Formula  Functional  Remark  Dielectric constant (electronic part)  Static relative permittivity
amorphous Y63Sc21Zr9Hf7 oxide  r2SCAN+rVV10  a learned potential made the glass  4.07  18.4
melt-quenched amorphous Zn0.5Ge0.26In0.13Sn0.11O1.44  r2SCAN+rVV10  a learned potential made the glass  3.86  14.1
melt-quenched amorphous Hf0.58Si0.27Al0.15O1.93  r2SCAN+rVV10  a learned potential made the glass  3.44  11.8
melt-quenched amorphous Bi0.61Zr0.31Ba0.08O1.61  r2SCAN+rVV10  a learned potential made the glass; the cells have voids  4.74  24.7
melt-quenched amorphous aluminum silicon barium oxynitride (Si/(Al+Si+Ba) = 0.18, Ba/(Al+Si+Ba) = 0.08, N/(N+O) = 0.34)  r2SCAN+rVV10  a learned potential made the glass  3.22  9.44
melt-quenched amorphous Sn0.45Al0.28In0.27O1.72  r2SCAN+rVV10  a learned potential made the glass  3.93  14.1
melt-quenched amorphous silicon-nitrogen-hydrogen (30 at.% Si, 38 at.% N and 32 at.% H, mass density 2.522 g cm⁻³)  r2SCAN+rVV10  a learned potential made the glass  3.92  7.68
amorphous La40Zr31Ti29 oxide  r2SCAN+rVV10  a learned potential made the glass  4.65  27.9